crystal; space group; case; functional; formation energy from the elements [eV/atom]
FeCo6Ga5; Cmmm; -; r²SCAN; -0.19
PdBi3Ge6O18; #1; -; r²SCAN; -1.49
CrTeBr; #59; -; r²SCAN+rVV10; -0.71
ScAgSe2; #164; -; r²SCAN; -1.28
YZr4N; C2/c; -; r²SCAN; -0.62
Ca2SrP2; #164; -; r²SCAN; -1.35
AlCo3Y2; #166; without spin polarization; r²SCAN; -0.12
orthorhombic chromium(III) vanadate; -; -; HSE; -2.39
Al2BaSe4; #66; -; r²SCAN+rVV10; -1.52
PtSnO4; I41md; -; r²SCAN; -1.23
Al6MoZr; #123; -; r²SCAN+rVV10; -0.41
WFeP; Pnma; -; r²SCAN; -0.28